Calculated properties

LDA run on Ti₂ZnGe₃(110) surface in No. 38, 7.7 Å film (remark: doubtful: it includes the strain energy of another functional's geometry) finished: surface energy = 1.59 J/m²
PBEsol run on BaIr₂Sn₂(100) surface in No. 129, 6.8 Å film finished: density of states within about 0.2 eV of the Fermi level = 0.522 states/eV per atom
r²SCAN run on Ti₂Hf₂MoC₅ in No. 166, Zr replacing Hf (ZrHf), 1 in 8 finished: substitution energy = 0.21 eV
DD-r2SCANH run on Li3TaSSe3 in R3m, neutral S vacancy, 32-atom cell finished: computed widest gap near the Fermi level = 3.462 eV, computed gap between filled and empty levels = 3.462 eV
PBEsol run on CdScBi in No. 129 finished: volume = 25.3 Å³ per atom
WC run on L10 CoNi(110) surface in No. 123, 5.1 Å film finished: work function = 4.67 eV
rev-vdW-DF2 run on K₄AuCuAs₂ in No. 12, neutral vacancy on the Cu sublattice (VCu), 32-atom cell, from the pure elements (remark: doubtful: it includes the strain energy of another functional's geometry) finished: formation energy = 0.81 eV
optB88-vdW run on MgAuIn in No. 216, Sn replacing In (SnIn), 1 in 16 (remark: doubtful: it includes the strain energy of another functional's geometry) finished: substitution energy = -0.18 eV
r²SCAN run on Ba₃SrNb₂O₉ in No. 164, Sn replacing Nb (SnNb), 1 in 4 finished: lattice constant a = 5.955 Å, lattice constant c = 7.693 Å, mean distance from the doped site to its 3 nearest neighbours = 2.035 Å, change in volume per atom = 0.521 %
r2SCAN+D3(BJ) run on Y₅Cu₄Ga(110) surface in No. 123, 4.9 Å film finished: work function = 3.23 eV
r²SCAN run on Hg₂Zn₂S₃Se in No. 8 finished: hole mass (harmonic mean over directions) = 0.251 m_e
PBEsol run on YRhZn, (101̄0) surface slab, about 12 Å thick (on the ordered crystal's own axes) finished: lattice constant a = 3.833 Å, lattice constant b = 7.039 Å, mean distance to the nearest neighbour = 2.664 Å, height between the outermost atoms = 10.77 Å